When ZnCdTaN3 (C2/m, monoclinic) is calculated with DFT (r2SCAN), the calculated VBM–CBM gap is 1.59 eV.

We ran hybrid DFT (HSE06) on CrGe2F6 (P-1, triclinic) and found that its calculated VBM–CBM gap is 3.34 eV.